{"formula": "F/α-Al2O3(0001) (bare surface)", "case": "coverage 0.73 per nm²", "xc": "r²SCAN+rVV10", "remark": "the gap nearly closes, so it's sensitive to the cell and method", "deformation energy of the surface [eV]": 1.19, "interaction energy of the deformed adsorbate and surface [eV]": -4.60, "nonlocal dispersion term of the adsorption energy [eV]": -0.03, "zero-point energy change on adsorption [eV]": 0.06, "highest harmonic wavenumber of the adsorbate [cm-1]": 837}
{"formula": "SiF4 adsorbed on α-cristobalite SiO2(101) with 4.9 × 10¹⁴ single silanols per cm²", "case": "coverage 0.61 per nm², intact", "xc": "r²SCAN+rVV10", "deformation energy of the surface [eV]": 0.01, "deformation energy of the adsorbate [eV]": 0.01, "interaction energy of the deformed adsorbate and surface [eV]": -0.38, "nonlocal dispersion term of the adsorption energy [eV]": -0.17, "zero-point energy change on adsorption [eV]": 0.02, "highest harmonic wavenumber of the adsorbate [cm-1]": 1022}
{"formula": "butanal adsorbed on 4H-SiC(0001), with one OH on each top Si atom", "case": "coverage 1.02 per nm², intact", "xc": "r²SCAN+rVV10", "remark": "an idealized termination", "deformation energy of the surface [eV]": 0.14, "deformation energy of the adsorbate [eV]": 0.01, "interaction energy of the deformed adsorbate and surface [eV]": -0.64, "nonlocal dispersion term of the adsorption energy [eV]": -0.30}
{"formula": "ZnMe2 adsorbed on bare Mo(110)", "case": "coverage 0.89 per nm², intact", "xc": "r²SCAN+rVV10", "remark": "at best metastable, as a reacted form is lower in r2SCAN+rVV10", "deformation energy of the surface [eV]": 0.17, "deformation energy of the adsorbate [eV]": 0.51, "interaction energy of the deformed adsorbate and surface [eV]": -2.33, "nonlocal dispersion term of the adsorption energy [eV]": -0.44}
{"formula": "BCl3 on wurtzite ZnO(0001) hydroxylated with 5.6 bridging OH per square nanometre", "case": "coverage 0.92 per nm², intact", "xc": "r²SCAN+rVV10", "remark": "the slab has an unscreened polarization field; at best metastable, as a reacted form is lower in r2SCAN+rVV10; a bond of the surface opens", "deformation energy of the surface [eV]": 2.47, "deformation energy of the adsorbate [eV]": 2.75, "interaction energy of the deformed adsorbate and surface [eV]": -8.05, "nonlocal dispersion term of the adsorption energy [eV]": -0.35, "zero-point energy change on adsorption [eV]": 0.02, "highest harmonic wavenumber of the adsorbate [cm-1]": 1254}
{"formula": "aniline adsorbed on bare amorphous InGaZnO4", "case": "coverage 0.86 per nm², intact", "xc": "r²SCAN+rVV10", "remark": "one small patch, and a learned potential made the glass", "deformation energy of the surface [eV]": 0.25, "deformation energy of the adsorbate [eV]": 0.08, "interaction energy of the deformed adsorbate and surface [eV]": -2.38, "nonlocal dispersion term of the adsorption energy [eV]": -0.43}
{"formula": "SiMe4 adsorbed on β-Si3N4(0001) with 6.0 OH and 6.0 NH per nm²", "case": "coverage 0.67 per nm², intact", "xc": "r²SCAN+rVV10", "remark": "the surface is metastable, as it has a lower form", "deformation energy of the surface [eV]": 0.01, "deformation energy of the adsorbate [eV]": 0.00, "interaction energy of the deformed adsorbate and surface [eV]": -0.39, "nonlocal dispersion term of the adsorption energy [eV]": -0.27}
{"formula": "CO2 adsorbed on bare AlN(10-10)", "case": "coverage 1.08 per nm², intact", "xc": "r²SCAN+rVV10", "deformation energy of the surface [eV]": 1.46, "deformation energy of the adsorbate [eV]": 2.80, "interaction energy of the deformed adsorbate and surface [eV]": -7.01, "nonlocal dispersion term of the adsorption energy [eV]": -0.21, "zero-point energy change on adsorption [eV]": 0.06, "highest harmonic wavenumber of the adsorbate [cm-1]": 1519}